Computed values

YSc2In2N5 (Immm, #71), -1% biaxial strain in the (100) plane by PBE => conduction-band effective mass 0.60 mₑ
cadmium selenate (CdSeO4) (Cmcm, #63) by PBE => conduction-band effective mass 0.35 mₑ
InGaAlP3 (Imm2, #44), +1% biaxial strain in the (001) plane by r²SCAN => conduction-band effective mass 0.38 mₑ
SiCO4 (C2, #5) by PBE => conduction-band effective mass 0.60 mₑ
cesium calcium hydride (CsCaH3) (Pm-3m, #221), +1% biaxial strain in the (111) plane by LDA => conduction-band effective mass 0.42 mₑ
La2Y2Lu2O9 (P3m1) by PBE => conduction-band effective mass 1.95 mₑ
wurtzite magnesia by PBEsol => conduction-band effective mass 0.34 mₑ
wurtzite AlN (P63mc) by LDA => conduction-band effective mass 0.32 mₑ
ordered PbHf0.5Zr0.5O3 (P4/mmm, #123) by r²SCAN (remark: doubtful) => conduction-band effective mass 0.29 mₑ
ZrSi5N8 (I-4, #82) by WC => conduction-band effective mass 1.01 mₑ
magnesium metatitanate (MgTiO3) (C2/m, #12) by r²SCAN (remark: doubtful) => conduction-band effective mass 5.26 mₑ
K2PtC2 (P-3m1, #164) by r²SCAN => conduction-band effective mass 0.26 mₑ
La2ScAlO6 (P4/mmm, #123), at 1.5 GPa by r²SCAN => conduction-band effective mass 0.58 mₑ
GaAl2P3 (P3m1, #156) by LDA => conduction-band effective mass 0.38 mₑ
SbAlO3 (P4mm, #99), at 2 GPa by rSCAN => conduction-band effective mass 0.34 mₑ
InSe, sheet by PBE => conduction-band effective mass 0.18 mₑ